DFT results

At the HISS level, aluminum-site hafnium in theta-alumina (Al site in a shell of 6 O, mean radius 1.93 Å, charge states 0 and -1 with net moments of 1 μB and 0 μB respectively) (remark: such values missed their lab check) shows a FWHM at 0 K of the luminescence from hole capture by a centre of charge -1 of 0.75 eV.
At the HSE06 hybrid DFT level, a vacant oxygen site in cubic scandium oxide (net spin moment: 0 μB for charge +2, 1 μB for charge +1) (remark: such values missed their lab check) shows a PL FWHM (0 K, electron capture, initial charge +2) of 0.57 eV and a FWHM at 0 K of the luminescence from hole capture by a centre of charge +1 of 0.57 eV.